Simulation summary

atomic H adsorbed on Ir(111) precovered with 5.0 P per nm², 1.61 nm² cell
functional: optB88-vdW//rev-vdW-DF2
remark: the same calculation in rev-vdW-DF2 missed its lab check on clean surfaces; the clean surface's cell may differ in width
shift in adsorption energy vs. the clean surface (positive if weaker): 0.10 eV

CH3CH2O on Ru(0001) at an initial Cp coverage of 1.9 nm⁻², supercell area of 1.59 nm²
functional: RPBE//rev-vdW-DF2
remark: the same calculation in rev-vdW-DF2 missed its lab check on clean surfaces; the clean surface's cell may differ in width
shift in adsorption energy vs. the clean surface (positive if weaker): 0.33 eV